DFT results

InAlPSb (Pmc21) by DFT (LDA) → calculated widest gap near the Fermi level 0.303 eV, calculated gap between filled and empty levels 0.303 eV
LaZrSbO6 (No. 149) by TPSSh → calculated widest gap near the Fermi level 4.588 eV, calculated gap between filled and empty levels 4.588 eV